crystal  symmetry  system  method  remark  result
alpha-quartz SiO₂  P3₂21  H interstitial, charge 0, spin 1/2, about C2 symmetry, nucleus: H with 6 O at 2.31 to 2.42 Å and 2 Si at 2.47 Å, part of the defect and with the most spin  DFT-HSE06  this charge is never the stable one  isotropic ¹H HFCC a_iso 1448 MHz; T(¹H) (A∥ = A_iso + 2T) 2.41 MHz; atomic spin population (Voronoi partitioning) 0.831 electrons; site-projected net spin of s character (PAW sphere) 0.386 electrons; atomic p spin population ρp (PAW sphere) 0.001 electrons
a-InGaZnO₄ obtained at a quenching rate of 270 K ps⁻¹  -  O atom (bonded to 1 In, 1 Ga and 2 Zn; 2.71 Å from the defect) at an O vacancy holding one H (charge +1; as H on metal; the missing O was bonded to 2 In and 2 Zn; nearest metals Zn at 1.7 Å, Zn at 2.0 Å, In at 2.1 Å, In at 3.0 Å and In at 3.5 Å)  DFT-r2SCAN  such values missed their lab check; a learned potential made the glass  C_Q (e²qQ/h) of ¹⁷O 2.50 MHz; quadrupole asymmetry parameter η 0.34
cubic gallium nitride GaN  F4̄3m  N vacancy at the intrinsic stacking fault on (111), net charge +1 e  DFT-r2SCAN  not checked against measurements  dopant segregation energy at the site closest to the fault plane, taken from the side of the polar fault with the lower dopant energy, negative values meaning segregation is favored 0.138 eV; dopant segregation energy at the most favorable site near the fault, taken from the side of the polar fault with the lower dopant energy, negative values meaning segregation is favored 0.008 eV
CH₃CH₂CH₂CH₃ adsorbate on Al-terminated γ-TiAl (110)  -  -  r2SCAN+rVV10//rev-vdW-DF2  the same calculation in rev-vdW-DF2 missed its lab check on binding energies; the slab's lower magnetic state isn't used  harmonic ΔG_ads at 200 °C, 10 Pa 0.79 eV; harmonic ΔG_ads at 300 °C, 10 Pa 1.01 eV; harmonic ΔG_ads at 400 °C, 10 Pa 1.23 eV
CHCHCO* + O* -> CCHCO* + OH* on Rh (111)  -  -  r2SCAN+rVV10//rev-vdW-DF2  the same calculation in rev-vdW-DF2 missed its lab check; the slab's lower magnetic state isn't used  transition-state energy relative to the separately adsorbed reactants 1.42 eV
hexagonal Ru  P6₃/mmc  substitutional Ni  r2SCAN + defect scattering theory  -  Δρ0,avg/c in the dilute limit 2.84 μΩ cm per at.%; residual resistivity increase per at.% of defects along [100], dilute limit 3.09 μΩ cm per at.%; residual resistivity increase per at.% of defects along [001], dilute limit 2.34 μΩ cm per at.%
Cu-segregated Ru(0001)/3C-SiC(111) coincidence interface, Si-terminated  -  area per solute 0.76 nm², supercell with 4:3 surface cells, rotation angle 30°, in-plane strains in SiC of 1.4% and 1.4%  DFT-PBEsol  the same calculation in r2SCAN missed its lab check; an idealized interface, with no sites tried inside the SiC  change in ideal work of separation per segregant atom, Rice-Wang thermodynamic model, segregant on the Ru fracture surface (negative if embrittling) -0.18 eV
layered hexagonal GaN alloyed with Y (33.3% of the cation sublattice), flat layers imposed  -  Ga₃₂Y₁₆N₄₈ SQS supercell, one configuration, coherent with wurtzite (0001) at 0% biaxial strain  DFT (LDA)  not checked against measurements  ΔE relative to the wurtzite film 322.5 meV per formula unit
single-layer SnS sheet with the SnS-type lattice  -  uniaxial strain ε = -2% (zigzag), other in-plane axis fixed, optimized from a polar initial guess  DFT (LDA)  not checked against measurements  valence-band maximum (VBM) vs. vacuum above the slab -4.595 eV; conduction band edge Ec relative to the vacuum level on the upper side -3.530 eV
Ir(111) whose terrace holds 1.0 O atoms per nm²  -  etch step *IrO2 + *O → IrO3(g) (the Ir is an adatom, and takes O from the terrace), A = 1.02 nm² per surface cell  r2SCAN+rVV10  -  Bader charge of the reacting O atom in the activated complex -0.83 e
AlN(10-10), with one OH on each top Al and one H on each top N, after replacing 2.2 OH per nm² by Cl  -  reaction OH(surface) + 1/2 Cl2(g) → Cl(surface) + 1/2 O2(g) + 1/2 H2(g), A = 0.93 nm² per surface cell  rev-vdW-DF2//r2SCAN+rVV10  not checked against measurements; the starting surface has a lower form  average reaction energy from zero to this coverage 1.42 eV
Ti(CH₃)₂* + H* → Ti(CH₃)* + CH₄* on the Si-terminated C49-TiSi₂(021) surface (lattice parameters a < c < b)  -  -  r2SCAN+rVV10//rev-vdW-DF2  this method puts whole depositions too far uphill; a bond is so stretched that an adsorbate may be little more than its pieces  ΔEr (each adsorbed species calculated separately) 0.03 eV
amorphous 2:1:1 indium-gallium-zinc oxide  -  O atom (neighbours In at 2.03 Å (which has 6 O), In at 2.06 Å (5 O), In at 2.16 Å (6 O)), pristine, quenched model 4  LAK ΔSCF on r2SCAN geometries  not checked against measurements; a learned potential made the glass  core-electron binding energy shift ΔCEBE of O 1s from the O mean in the defect-free film -0.40 eV
In-doped rocksalt AlN with 8.33% of the cation sites substituted  -  cell and ions relaxed to zero stress, single Al₄₄In₄N₄₈ SQS cell  DFT (LDA)  not checked against measurements  unit-cell edge length a 4.075 angstrom
3R-MoS₂  -  C on the S site, at the 3a Wyckoff position, CN = 3 (Mo), d_avg = 2.40 Å, growth conditions most favourable for incorporation, Δμ(C) = 0 eV, Δμ(S) = -1.3 eV, zero = pure element  r2SCAN+rVV10 with HSE06 band edges  not checked against measurements  formation energy E_f of the defect with charge 0 for a Fermi level at the top of the valence band 2.57 eV; formation energy E_f of the defect with charge -1 for a Fermi level at the top of the valence band 3.25 eV; formation energy E_f of the defect with charge -2 for a Fermi level at the top of the valence band 4.68 eV; defect formation energy at mid-gap 2.54 eV
amorphous 2:1:2 indium-gallium-zinc oxide  -  O atom (bonded to 2 In and 1 Zn; 3.83 Å from the defect) at interstitial H (charge -1; as H on metal; nearest metals Zn at 1.7 Å, Zn at 1.7 Å, In at 2.7 Å, In at 3.2 Å and Zn at 3.4 Å)  DFT-r2SCAN  not checked against measurements; a learned potential made the glass; usually not the lowest form at this charge; without the cell's charged background, about 0.2 eV higher per unit of positive charge; with the core hole its sign may differ  initial-state contribution to the O 1s binding energy shift from the average over O atoms in the defect-free film -0.56 eV; initial-state O 1s core-level binding energy shift relative to the same atom in the defect-free structure -0.02 eV
gaseous FeCl2(CO)  -  name: carbonyldichloroiron  B2GP-PLYP-D3(BJ)//ωB97X-D3(BJ)  not checked against measurements; spin-contaminated  adiabatic electron affinity Eea 1.99 eV; vertical detachment energy (VDE) of the anion 2.70 eV
a free-standing (010) film of 8 cation layers cut from polar orthorhombic (Pca21) ZrO2  -  polar axis c, in-plane lattice relaxed, with areas as cut, bare  one-shot HSE06 on r2SCAN+rVV10 orbitals and geometries  not checked against measurements; the k-mesh can miss a band edge  mean ionization potential (IP) of the top and bottom surfaces 8.17 eV; Eea averaged over the two sides 2.91 eV; calculated band gap Eg (counting any surface states) 5.25 eV
CH₂CHCH₂* → CH₂CCH₂* + H* on Mo(321)  -  -  harmonic transition-state theory on RPBE//rev-vdW-DF2  -  log10(kf/s⁻¹) at 200 °C 1.2; log10(kf/s⁻¹) at 300 °C 3.2; log10(kf/s⁻¹) at 400 °C 4.7; log10 of the backward rate constant in site⁻¹ s⁻¹ at 300 °C and unit coverages 4.1
Ga-substituted polar orthorhombic Hf₀.₅Zr₀.₅O₂ with Ga on 6.25% of cation sites and 1.56% of the O sites vacant to compensate it  -  Hf₁₅Zr₁₅Ga₂O₆₃ SQS (one configuration), (001) film strained biaxially by -1%, collective polarization reversal, anions crossing the cation planes, Pbcm-mediated  r2SCAN+rVV10  -  VTS per cation 32.36 Å^3; calculated band gap Eg (at the transition state) 3.80 eV
hydroxylated monoclinic-phase HfO₂(1̄11) with 2.3 terminal OH/nm² and 2.3 bridging OH/nm², after adsorbing 6.1 HF/nm²  -  A = 1.31 nm² per surface cell  HSE06//r2SCAN+rVV10  a rebuilt layer, which a real surface needn't reach  shift of the vacuum level from the unmodified surface, relative to the potential deep in the slab 0.24 eV
alpha-Al2O3  R-3c  interstitial Au, net spin 1 μB at charge +2 and 0 μB at charge +1  HISS  the same atoms are lower as another defect; it has rearranged away from the named sites; such barriers missed their lab check, and real ones can be far lower  Marcus hole-capture barrier, q = +1 0.57 eV
chlorine-on-oxygen substitutional defect in amorphous indium-gallium-zinc oxide (In:Ga:Zn molar ratio of 1:2:1)  -  O site, d(O–Ga) = 1.84, 1.87 Å and d(O–Zn) = 2.33 Å in the pristine structure, EF = E_CBM, chemical potentials from ½Cl₂ and ½O₂  DD-PBE0  a learned potential made the glass; not checked against measurements; one site in one model  energy required to form the defect in charge state +1 1.59 eV; energy required to form the defect in charge state -1 2.47 eV
surface dissociation step CH₃OH* + * → CH₃O* + H* on Co/Si-terminated CoSi₂(110)  -  -  RPBE//rev-vdW-DF2  not checked against measurements  ΔEr (each adsorbed species calculated separately) -0.69 eV
gas-phase dissociative ionization e⁻ + RuCp(allyl) → RuCp⁺ + allyl + 2 e⁻  -  -  ωB97M-V//ωB97X-D3(BJ)  not checked against measurements  thermochemical threshold Eth(0 K) 9.53 eV
F-43m GaAs host with magnesium incorporated at 1.56% of the gallium lattice positions (3.4×10²⁰ cm⁻³)  -  neutral dopants arranged periodically, fixed undoped r2SCAN cell, without spin-orbit interaction  DFT-r2SCAN  not checked against measurements  valence-band shift ΔEv relative to the undoped crystal, aligned at the host cores 0.034 eV; valence-band-edge spectral weight after doping 98 %; magnesium character of the valence band edge 0.3 %; doping-induced conduction band edge shift (aligned at the host cores) 0.038 eV; CBM spectral weight 97 %; Mg contribution to the conduction band minimum 0.1 %
hexagonal Hf-Ir compound Hf₅Ir₃  P6₃/mcm  crystal structure from r2SCAN  r2SCAN with spin–orbit coupling  -  a-axis ρ₀λ figure of merit in the constant-mean-free-path approximation 38.8 ×10⁻¹⁶ Ω m²; ρλ along the c axis at constant λ 15.0 ×10⁻¹⁶ Ω m²; ρλ product (constant mean free path, from the direction-averaged conductivity) 25.3 ×10⁻¹⁶ Ω m²
transition state of the gas-phase protolysis Ru(EtCp)(dmpd) + N2H4 → Ru(NH2NH)(dmpd) + EtCpH  -  singlet path; EtCpH: 1-ethylcyclopentadiene, dmpd: 2,4-dimethylpentadienyl  ωB97X-D3(BJ)  -  magnitude of the imaginary wavenumber 1509 1/cm; Hirshfeld charge of the first reactant fragment -0.16 e
otherwise H-passivated Si(001)-2×1 surface  -  reaction Si2H6(g) → SiH3* + SiH3* (dissociative adsorption) at the two atoms of one dimer (bare Si and bare Si), lateral cell area of 2.36 nm²  r2SCAN+rVV10  -  zero-point energy correction to the activation energy from the adsorbed state -0.09 eV; change in the transition-state energy on including ZPE, versus separated reactants -0.05 eV; zero-point energy correction to the adsorption energy before reaction 0.03 eV; change in zero-point energy from the separated reactants to the product 0.04 eV
beta-Si₃N₄  -  complex formed by O on the N site and C on the Si site, charge 0, spin 1/2, on the N site with 3 Si at a mean 1.73 Å, about Cs symmetry, nucleus: Si with 4 N at 1.73 to 1.78 Å, 2.9 Å from the atom with the most spin, mean of 2 alike  DFT-HSE06  -  atomic spin population (Voronoi partitioning) 0.024 electrons; site-projected net spin of s character (PAW sphere) 0.005 electrons; atomic p spin population ρp (PAW sphere) 0.008 electrons; atomic d spin population ρd (PAW sphere) 0.003 electrons
rupture of the Si–N linkage upon OH⁻ attack on Si(OH)₃–NH₂ (a molecular model of silicon nitride) in aqueous media  -  no further explicit waters, etchant at 1 mol/L, associative path  ωB97M-V/SMD//B3LYP-D4  this method missed its lab check; with so few waters the separated reactants lie too high, so the etchant seems too reactive  ΔG(separated reactants → reactant complex) at 25 °C -44.3 kJ/mol; Gibbs free energy of the first transition state (Si-O bond formation) relative to the separated reactants at 25 °C 40.9 kJ/mol; G(adduct intermediate) − G(separated reactants) at 25 °C -19.0 kJ/mol; Gibbs free energy of the product complex relative to the separated reactants at 25 °C -81.8 kJ/mol
an isolated pair of neutral C and Se atoms  -  lowest electronic state found, head-on collision, by centre-of-mass energy  scalar-relativistic ωB97M-V  not checked against measurements  distance of closest approach at 1 eV 1.275 angstrom; distance of closest approach at 3 eV 1.240 angstrom; distance of closest approach at 10 eV 1.151 angstrom; distance of closest approach at 30 eV 1.008 angstrom; distance of closest approach at 100 eV 0.788 angstrom; distance of closest approach at 300 eV 0.567 angstrom